In3Ti2N5 (space group No. 139) was studied in r²SCAN, where its mean atomic volume equals 11.5 Å³ per atom.
Within HSE06, In3GaAl4As8 (space group No. 111) is found to have a calculated band gap of 1.58 eV.
ScWP (space group No. 62) was studied in r²SCAN, where its net spin moment equals 0.00 Bohr magnetons per atom.
Within r²SCAN, ZnMnO2(1 0 2) surface (space group No. 122) is found to have a surface energy γ of 1.11 J m-2.
NiAsO4 (space group P21/c) was studied in r²SCAN+U (remark: not an altermagnet), where its transport spin polarization for the optimal current direction equals 0.00 %, its maximum altermagnetic splitting ΔE_max equals 0.00 eV and its average altermagnetic spin splitting equals 0.000 eV.
Within r²SCAN, Ru2SiO6 (space group No. 62) is found to have a formation enthalpy of -1.65 eV/atom.
Within r²SCAN+rVV10, BiAl2O5 (space group P21) is found to have a net spin moment of 0.00 Bohr magnetons per atom.
La2FeVO6 (space group P21/c) was studied in r²SCAN+U, where its formation enthalpy equals -3.05 eV/atom.
AlAsO4 (space group No. 152) was studied in HSE06, where its calculated band gap equals 6.28 eV.
Ba5CAs2 (space group No. 5) was studied in r²SCAN, where its max. atomic moment equals 0.05 Bohr magnetons, its saturation magnetization equals 0.00 T and its unsigned degree of spin polarisation at EF equals 0.00 %.
GeRuO4 (space group No. 113) was studied in r²SCAN, where its formation enthalpy equals -1.50 eV/atom.
Ni9Te2S4 (space group No. 150) was studied in r²SCAN, where its net spin moment equals 0.00 Bohr magnetons per atom.
Within HSE06, AuGa3O6 (space group No. 14) is found to have a calculated minimum vertical gap between the valence and conduction bands of 3.54 eV and a crystal density of 7.64 g/cm3.
Within r²SCAN+rVV10, the (100) surface of VTe4 (space group P4/mcc) is found to have an ionisation energy of 4.51 eV.
Mo5P3 (space group No. 176) was studied in r²SCAN+rVV10, where its calculated band gap equals 0.00 eV.
Be2GeON2 (space group No. 36) was studied in r²SCAN, where its crystal density equals 4.38 g/cm3, its energy above the convex hull of competing phases equals 44 meV/atom and its atomization energy per atom equals 5.44 eV/atom.
Within r²SCAN, ScFe (space group No. 12) (remark: the magnetic order is undecided) is found to have a max. atomic moment of 2.57 Bohr magnetons, a saturation magnetization of 0.58 T, an unsigned degree of spin polarisation at EF of 2 % and an energy advantage of parallel spin alignment over the best alternative arrangement of 2 meV per magnetic atom.
Within r²SCAN, K3DyF6 (space group No. 162) (remark: 4f moments left out) is found to have a net spin moment of 0.00 Bohr magnetons per atom.
Within r²SCAN+rVV10, AlSnN (space group No. 156) is found to have a mean atomic volume of 15.7 Å³ per atom.
VSI (space group No. 62) was studied in HSE06, where its calculated band gap equals 1.15 eV.
LiScCo2Pd2Sn2 (space group No. 99) (double counting: fixed, bands: pbesol, kelvin: 600) was studied in PBEsol+DMFT at 600 K with a fixed double counting, where its magnetic-ion PDOS normalized to the total DOS at the poorer DMFT gap edge (0 when the gap is absent or determined by a wide band) equals 0.00 %.
Mg6SiO8 (space group No. 225) was studied in diffusion Monte Carlo on cohesion (with LDA's fixed nodes, against r²SCAN), where its DMC correction to the cohesive energy equals -0.09 eV/atom.
Within r²SCAN, Zn5O4 (space group P1) is found to have a net spin moment of 0.00 Bohr magnetons per atom.
Ti4CoIr (space group Cmmm) was studied in PET-OMat, harmonic, on a structure that the potential relaxed and DFT didn't, where its lowest zone-center optical phonon frequency (MLIP, imaginary shown as negative) equals 133 cm-1, its MLIP highest zone-center phonon frequency without the non-analytical correction equals 341 cm-1, its lowest phonon frequency at cell-doubling wavevectors from a machine-learning potential (negative if imaginary) equals 86 cm-1, its MLIP minimum phonon frequency ω_min (negative if imaginary, otherwise 0) equals 0 cm-1, its maximum phonon frequency (machine-learning potential) equals 341 cm-1 and its MLIP-predicted mean phonon wavenumber equals 199 cm-1.